Within DFT-PBEsol, FeRu6Sb (space group P4/mmm) (lattice parameters set to FeNi6Sb values) is found to have a theoretical E_g of 0.0 eV.
YScAu2Si2 (space group P3m1) (lattice parameters set to YScAu2Ge2 values) was studied in r2SCAN+rVV10, where its theoretical E_g equals 0.0 eV.
NaLiTa2O6 (space group R3) (R3 atomic arrangement with 50% mixed pairs) was studied in DFT-PBEsol, where its theoretical E_g equals 1.9 eV.
Within DFT-PBEsol, Co7Ru (space group I4/mmm) (remark: doubtful: it relaxed to a cell whose proportions differ from the given one's by over 8%) is found to have a theoretical E_g of 0.0 eV.
CrFe5Tl2 (space group I4/mmm) was studied in PBEsol+SOC, where its theoretical E_g equals 0.0 eV.
Fe6PtPd (space group Fm-3m) (+1.5% uniaxial strain along [001], other dimensions held) was studied in PBEsol+DMFT, where its theoretical E_g equals 0.0 eV.
Within WC, Co2GaGe (space group Fm-3m) (+1.5% uniaxial strain along [111]) is found to have a theoretical E_g of 0.0 eV.
Within revTPSS, SnSi8C (space group R3m) (external pressure of 6 GPa) is found to have a theoretical E_g of 0.0 eV.
Within SOGGA, ZrNb2AlC2 (space group P63/mmc) is found to have a theoretical E_g of 0.0 eV.
Within WC, WPt5 (space group P4/mmm) (external pressure of 20 GPa) is found to have a theoretical E_g of 0.0 eV.
Within DFT-r2SCAN, Y2Pt2In (space group P4/mbm) (under biaxial strain of +1.5% in the (001) plane) is found to have a theoretical E_g of 0.0 eV.
ScIn3S6 (space group R-3) (under biaxial strain of +1% in the (10-10) plane) was studied in M06, where its theoretical E_g equals 2.4 eV.